Simulation summary

Task: estimate the GGA-PBEsol result for KSe (P-62m).
Answer: wavenumber of the lowest-lying optical phonon at the Brillouin zone centre (negative if imaginary) 42.49 1/cm

Q: What does GGA-PBEsol give for ordered ZnS0.5Se0.5 (P-4m2) (-0.8% biaxial strain in the (001) plane)?
A: The wavenumber of the lowest-lying optical phonon at the Brillouin zone centre (negative if imaginary) is 70.62 1/cm and the relative permittivity εr (electronic contribution, averaged over directions) is 6.709.

Task: estimate the r2SCAN meta-GGA result for AgAl3 (P4/mmm) (on the lattice of CuAl3).
Answer: wavenumber of the lowest-lying optical phonon at the Brillouin zone centre (negative if imaginary) 110.6 1/cm

Task: estimate the GGA-PBEsol result for InTe (I4/mcm).
Answer: wavenumber of the lowest-lying optical phonon at the Brillouin zone centre (negative if imaginary) -33.47 1/cm

Q: What does PET-OMAD-S (machine-learned potential) give for NaAu4Sb2 (R-3m)?
A: The wavenumber of the lowest-lying optical phonon at the Brillouin zone centre (negative if imaginary) is 35.04 1/cm.

Task: estimate the SevenNet-0 (machine-learned potential) result for Pb2SbVO6 (Pmm2).
Answer: wavenumber of the lowest-lying optical phonon at the Brillouin zone centre (negative if imaginary) -32.57 1/cm

Task: estimate the GGA-PBE result for cubic CsSnBr3 (Pm-3m) (+1% uniaxial strain along [110]).
Answer: wavenumber of the lowest-lying optical phonon at the Brillouin zone centre (negative if imaginary) -39.93 1/cm

Task: estimate the PET-MAD-S 1.6+D3(BJ) (machine-learned potential) result for ordered Na0.75Li0.25S (P-3m1).
Answer: wavenumber of the lowest-lying optical phonon at the Brillouin zone centre (negative if imaginary) 60.32 1/cm